Task: estimate the transition-state theory on rev-vdW-DF2//r2SCAN+rVV10 result for the reaction Ru(EtCp)2 → C14H17Ru* + H* (by C-H scission; Ru(EtCp)2 = bis(ethylcyclopentadienyl)ruthenium) at a full inhibitor layer of trimethoxy(propyl)silane (bound by Si(nPr)(OMe)3 → SiC5H13O2* + CH2O* + ½ H2; 2.0 per nm²) on bare W(110) (1.48 nm² cell, gas at 10 Pa) (remark: not checked against measurements; the inhibitors move aside, over an unknown barrier; with estimated vibrations).
Answer: Arrhenius activation energy for reaction from the adsorbed state (250 °C) 1.10 eV, log10[k(250 °C)/s⁻¹] for the adsorbed precursor state reacting 2.0, log10 of the reverse rate constant in s⁻¹ at 250 °C 3.4 and log10 of the reactive sticking coefficient at 250 °C -8.4

Q: What does ωB97M-V without VV10//ωB97X-D3(BJ) give for gaseous Mo(EtCp)2H (name: bis(ethylcyclopentadienyl)hydridomolybdenum) (remark: not checked against measurements)?
A: The average static electronic dipole polarizability is 28.1 Å3.

Task: estimate the ωB97X-D3(BJ) result for gaseous TiF(OH)3⁻ (doublet, anion of: fluorotrihydroxotitanium).
Answer: maximum O–Ti–O valence angle 109 deg

Task: estimate the rev-vdW-DF2 result for atomic N on the Ir(100) surface (1.7 N atoms/nm², most stable site) (remark: this method missed its lab check on pure metals; the real surface reconstructs, unlike this one).
Answer: adsorption energy for NH3(g) + * → N* + 3/2 H2(g) (negative if exothermic) 0.66 eV

Task: estimate the ωB97X-D3(BJ) result for gaseous AsFCl⁺ (singlet, cation of: chlorofluoroarsenic).
Answer: As–F distance 1.673 Å, As–Cl distance 2.040 Å and chlorine–arsenic–fluorine angle 100 deg

Task: estimate the GGA-PBEsol result for rock-salt ScP (geometry optimized at the r²SCAN level).
Answer: ρ₀λ product (constant mean free path approximation) 38.1 ×10⁻¹⁶ Ω m²

Task: estimate the optB88-vdW//rev-vdW-DF2 result for Si2Cl6 adsorbed on the Si-terminated TaSi2(10-12) surface (remark: the same calculation in rev-vdW-DF2 missed its lab check on binding energies).
Answer: adsorption Gibbs free energy ΔG_ads(T, p) at T = 200 °C and p = 10 Pa, harmonic approximation 0.64 eV, adsorption Gibbs free energy ΔG_ads(T, p) at T = 300 °C and p = 10 Pa, harmonic approximation 0.90 eV and adsorption Gibbs free energy ΔG_ads(T, p) at T = 400 °C and p = 10 Pa, harmonic approximation 1.16 eV

Task: estimate the r²SCAN result for an O atom (neighbours Zn at 1.89 Å (which has 3 O), Zn at 1.98 Å (4 O), Zn at 2.06 Å (4 O), Zn at 2.17 Å (3 O); 3.3 Å from the defect) at an O vacancy holding one H (charge -1; as H on metal; the missing O was bonded to 4 Zn; nearest metals Zn at 1.7 Å, Zn at 2.1 Å, Zn at 2.2 Å, Zn at 2.7 Å and Ga at 3.1 Å) in amorphous Ga-Zn oxide (Ga:Zn = 1:5) (remark: such values missed their lab check; a learned potential made the glass; it may ionize in a larger cell; metals trap two of the electrons, and in HSE06 such forms are almost never as stable as charge +1).
Answer: NQCC C_Q for ¹⁷O 1.79 MHz and ηQ 0.38

Q: What does rev-vdW-DF2//r2SCAN+rVV10 give for SiMeCl3 adsorbed on β-Si3N4(0001) with 6.0 NH2 and 6.0 NH per nm² (coverage 0.67 per nm², intact) (remark: not checked against measurements)?
A: The adsorption energy, defined as E(adsorbate/surface) − E(surface) − E(free adsorbate) is -0.39 eV.

Task: estimate the HISS result for a Si dangling bond back-bonded to three C atoms near the interface of SiO2 on the polar faces of 4H-SiC (model 2) (0.8 Å inside 4H-SiC from interface 1, SiO2/4H-SiC on the (0001) Si face) (remark: one site in one model; the same calculation in HSE06 failed its lab check).
Answer: E(+1/0) − EV in terms of the 4H-SiC valence band edge 2.07 eV and E(0/-1) − EV in terms of the 4H-SiC valence band edge 3.43 eV

Q: What does rev-vdW-DF2 give for the elementary step cyclo[CH(SiH3)CHCHCHCH]_ads → Cp_ads + SiH3_ads at the silicon-terminated Mo3Si(110) surface (remark: this method missed its lab check)?
A: The intrinsic activation energy of the surface step, from the adsorbed reactant is 0.36 eV and the transition-state energy relative to the gas-phase reactant is -1.66 eV.

Task: estimate the RPBE//rev-vdW-DF2 result for MoCl4 adsorbed on Si-terminated Mo5Si3(110) (remark: the same calculation in rev-vdW-DF2 missed its lab check on binding energies; a bond is so stretched that an adsorbate may be little more than its pieces; some starts fell apart, so it may be short-lived).
Answer: adsorption Gibbs free energy ΔG_ads(T, p) at T = 200 °C and p = 10 Pa, harmonic approximation -0.27 eV, adsorption Gibbs free energy ΔG_ads(T, p) at T = 300 °C and p = 10 Pa, harmonic approximation 0.02 eV and adsorption Gibbs free energy ΔG_ads(T, p) at T = 400 °C and p = 10 Pa, harmonic approximation 0.32 eV

Q: What does r²SCAN give for a Ga atom (with a share of the trapped electrons; neighbours O at 1.86, 1.91 and 1.91 Å; nearest metal Zn at 2.49 Å; 1.87 Å from the defect) at an O vacancy (charge 0; the missing O was bonded to 1 Ga and 2 Zn; nearest metals Zn at 1.7 Å, Ga at 1.9 Å, Zn at 2.5 Å, Zn at 3.3 Å and Ga at 3.8 Å) in InGaZnO4 (amorphous, low density, 5.53 g/cm³) (remark: a learned potential made the glass; it may ionize in a larger cell)?
A: The defect-induced increase in the s-electron population of the atom's sphere is 0.10.

Q: What does GGA-PBEsol give for perovskite LaAlO3 ((110) film at 0% biaxial strain, space group C2/c, pseudocubic axes a ≤ b) (remark: the same calculation in PBEsol on the r2SCAN+rVV10 structure missed its lab check; its symmetry isn't settled)?
A: The high-frequency dielectric constant along a is 4.76, the clamped-ion permittivity along the b axis is 4.76 and the c-axis electronic dielectric constant is 4.78.

Task: estimate the HSE06 result for Ge replacing In paired with N replacing O in bixbyite In2O3 (charge +1, spin 1/2, on the In site with 6 O at a mean 2.18 Å, about C1 symmetry, nucleus: O with 4 In at 2.14 to 2.23 Å, 2.85 Å from the atom with the most spin) (remark: this charge is never the stable one).
Answer: smallest-magnitude principal value of the ¹⁷O hyperfine tensor -3.38 MHz, ¹⁷O HFC principal value Aii (second largest in magnitude) -3.73 MHz, largest-magnitude principal value of the ¹⁷O hyperfine tensor -23.7 MHz and core spin-polarisation contribution to A_iso(¹⁷O) 5.47 MHz

Task: estimate the HSE06-D3(BJ)//r2SCAN+rVV10 result for the reaction Si-H* + Hf(OMe)4 → Si-Hf(OMe)3* + MeOH (ligand exchange on a hydrogen-ended surface) on H-saturated Si(100)-(2×1) dimer surface, one H per dimer atom (in-plane supercell area 1.18 nm²) (remark: not checked against measurements).
Answer: activation energy from the adsorbed state 1.11 eV, ΔETS with reactants at infinite separation as reference 0.52 eV, reverse activation barrier measured from the adsorbed final state 0.79 eV and ΔE‡_overall, largest rise from any state to a subsequent one, desorption step included 1.11 eV

Q: What does r2SCAN-D4//ωB97X-D3(BJ) give for gas-phase ion-pair production with cation rearrangement (e⁻ + ZrCl3(NSi2H6) → ZrCl3⁻ + NSi2H6⁺ + e⁻) (remark: not checked against measurements; a ground state's spin is unsure)?
A: The thermodynamic threshold (T = 0 K) is 9.17 eV.

Q: What does transition-state theory on optB88-vdW//r2SCAN+rVV10 give for the reaction Ru(tmm)(CO)3 → C7H5O3Ru* + H* (by C-H scission, and then H2O leaves to the gas; Ru(tmm)(CO)3 = tricarbonyl(trimethylenemethane)ruthenium) at a full inhibitor layer of acetylacetone (enol) (bound by Hacac + OH* → C5H7O2* + H2O; 2.8 per nm²), less one molecule per cell, on wurtzite CoO(0001) with 5.7 bridging OH per nm² (a model of cobalt's native oxide) (1.40 nm² cell, gas at 10 Pa) (remark: not checked against measurements; an unconfirmed saddle; other bonds change too; this method nearly closes the oxide's gap; with estimated vibrations)?
A: The Arrhenius activation energy for reaction from the adsorbed state (250 °C) is 0.60 eV, the log10[k(250 °C)/s⁻¹] for the adsorbed precursor state reacting is 6.8, the log10 of the reverse rate constant in s⁻¹ at 250 °C is 11.5 and the log10 of the reactive sticking coefficient at 250 °C is -5.8.

Q: What does B3LYP-D4/C-PCM give for the second intermediate in the aqueous cleavage of the Si-N bond of Si(NH2)3-NHCH3 (a cluster model of SiCN) by F⁻ (3 further explicit waters, etchant at 1 mol/L, associative path; at this point: adduct)?
A: The interatomic distance r(Si-N) for the bond to the departing group is 2.014 Å, the d(Si–F) of the new bond is 1.735 Å and the bond angle between the newly attached and departing groups is 179 deg.

Task: estimate the r2SCAN+rVV10 result for the reaction Si-CH3 + H2 → Si-H + CH4 of one molecule with one Si-CH3 bond in amorphous Si36N22C28H54 (SiCN:H, [H] = 39 at.%) (precursor complex at one representative site, r(Si–C) = 1.87 Å, first shell of attacked Si: 2 N + 2 C, of leaving C: 3 H + 1 Si, at 107°, 111° and 115° from the C–Si bond) (remark: the glass is a bond-switching model).
Answer: distance of the departing carbon atom from the attacked silicon atom 1.87 Å, Si···H separation of the attacked centre and the guest molecule's attacking atom 4.30 Å, distance of the transferred hydrogen from the incoming molecule's attacking hydrogen 0.75 Å and internuclear distance r from the migrating H to the leaving-group C 5.38 Å

Q: What does RPBE//rev-vdW-DF2 give for Al(N(CH3)2)(acac) adsorbed on Al/Rh-terminated RhAl(110) (acac: acetylacetonate) (remark: the same calculation in rev-vdW-DF2 missed its lab check)?
A: The formation energy relative to Al(s), CH4(g), H2O(g), NH3(g) and H2(g) is 5.73 eV.

Q: What does r2SCAN+rVV10 give for a vacancy of N beside a vacancy of N in free-standing monolayer h-BN (remark: depends on the cell's size; not checked against measurements)?
A: The formation enthalpy of the neutral defect with respect to N2(g) is 12.61 eV, the neutral defect formation energy (B-rich) is 7.23 eV and the neutral defect formation energy (N-rich) is 12.61 eV.

Task: estimate the r2SCAN ΔSCF result for C replacing O paired with a native Ga interstitial in β-Ga2O3 (charge +1, on the Ga site with 4 O at 1.84 to 1.87 Å and the O site with 3 Ga at 1.84 to 1.94 Å, atom: C with 4 Ga at 1.82 to 1.94 Å, part of the defect) (remark: such values missed their lab check; less sure, as charge may have moved towards the hole).
Answer: C 1s BE shift referenced to the C_i defect with charge +4 -10.12 eV and final-state contribution to the C 1s core-level shift relative to interstitial C in charge state +4 -1.16 eV

Task: estimate the harmonic transition-state theory on optB88-vdW//rev-vdW-DF2 result for the reaction SiI3N(C(CH3)(NCH3))(CH3)* → SiI2N(C(CH3)(NCH3))(CH3)* + I* on Sc/Si-terminated ScSi(010) (axes c < a < b) (remark: the same calculation in rev-vdW-DF2 missed its lab check on barriers; the program warned about an electronic state; it probably has a faster way to split; no saddle, as the path falls straight to the products; a reactant or product has no intact minimum; further bonds break past the saddle).
Answer: log10(k_rev/s⁻¹) at 300 °C, per site at unit coverages -9.3

Q: What does r2SCAN+rVV10 give for one Cr atom on free-standing graphene with a divacancy whose 4 rim atoms are replaced by O (remark: this method missed its lab check; may not be converged)?
A: The ETS − E_free atom for penetration through the sheet is -0.45 eV, the transition-state energy for passing through the sheet, relative to bulk Cr is 3.29 eV and the transition-state energy for passing through the sheet, relative to an adatom on the pristine sheet is -0.04 eV.

Q: What does rev-vdW-DF2 give for an ordered monolayer of the thiol C6H6S (R-SH → RS* + ½ H2, R = phenyl) on pristine (0001) facet of Ru (packing density 3.97 molecules/nm², 2 per supercell) (remark: not checked against measurements)?
A: The per-molecule reaction energy ΔEr (from the uncoated surface and gaseous reactant, ΔEr < 0 favorable) is -2.45 eV, the SAM formation energy per area vs the unfunctionalized surface and gas-phase precursor (favorable when negative) is -9.7 eV/nm² and the substrate work function before coating is 5.36 eV.

Q: What does rev-vdW-DF2//r2SCAN+rVV10 give for AlCl3 adsorbed on the hydroxylated monoclinic HfO2 (001) surface (7.6 bridging OH/nm²) (undissociated, 0.95 molecules/nm²) (remark: not checked against measurements; counts from the monomer, though the vapour can be largely dimers; at best metastable, as a reacted form is lower in r2SCAN+rVV10)?
A: The adsorption energy, defined as E(adsorbate/surface) − E(surface) − E(free adsorbate) is -2.44 eV.

Q: What does rev-vdW-DF2 give for B adatom on Mo(110) precovered with 8.9 Cl atoms per nm² (slab cell with a surface area of 1.12 nm²) (remark: the surface itself rearranges; the layer rearranges into a higher form than its reference, and a lower one may exist; an adsorbed atom has sunk below the surface)?
A: The net adsorbate charge (Bader partitioning of the electron density) is -0.86 e, the adsorption-induced work function change is 0.55 eV and the ω_max of the adsorbate (harmonic) is 666 cm-1.

Task: estimate the HSE06-D3(BJ)//r2SCAN+rVV10 result for the reaction In(py)* + pyridine(g) → In(py)2* (py = pyridine) at a top In atom (originally bonded to 6 F) on (01-12)-oriented InF3 surface (1.17 nm² slab cell) (remark: not checked against measurements; a state may be metastable; crowded by its periodic images).
Answer: energy of reaction for ligand uptake -0.88 eV

Task: estimate the PBEsol at r2SCAN's lattice result for Al replacing Zr paired with H at an interstitial site in monoclinic ZrO2 (#14) (charge -2, C1 symmetry, local vibrational mode: the 2nd highest of 3).
Answer: vibrational wavenumber in the harmonic approximation using a cell with 72 sites and a single k point 1274 cm-1

Q: What does rev-vdW-DF2 give for Cl loss from WCl5* to form WCl4* and Cl* on the Si-terminated (112) facet of tetragonal-phase WSi2 already carrying 14.5 Si adatoms per nm² (slab cell with a surface area of 1.24 nm²) (remark: the search may have missed a lower arrangement of the layer)?
A: The length of the breaking W-Cl bond in the transition state is 3.66 Å, the magnitude of the TS imaginary frequency with the slab atoms held fixed is 16 cm-1, the net Bader charge on the adsorbate in the activated complex is -1.40 e and the zero-point energy contribution to the forward activation barrier is -0.01 eV.

Task: estimate the r2SCAN-D4//ωB97X-D3(BJ) result for the gas-phase dissociative electron attachment e⁻ + MgEt(OH) → Mg(OH)⁻ + C2H5 (remark: not checked against measurements).
Answer: thermodynamic threshold (T = 0 K) 1.09 eV